Computed values

Calculations on ordered Hf0.5Zr0.5Si2 [Pmma, orthorhombic] ((010) in-plane biaxial strain of -0.5%) with PBE yield a maximum first-shell bond length around silicon of 2.984 Å and an out-of-plane strain ε⊥ for the (010) orientation of 0.362 %.
Calculations on Al4Te2SeS [P3m1] with MACE-MPA-0+D3(BJ) (machine-learned potential) (remark: without LO-TO splitting) yield a top zone-centre optical mode of 402 cm⁻¹.
Calculations on GeSb2SeTe3 [Imm2] with PET-MAD-S 1.6 (machine-learned potential) (remark: without LO-TO splitting) yield a top zone-centre optical mode of 176 cm⁻¹.
Calculations on FeCoPtNi [Pmmm, orthorhombic] (-0.75% uniaxial deformation along [010]) with PBEsol (remark: doubtful) yield a mean carrier speed at the Fermi energy of 3.641 10⁵ m/s.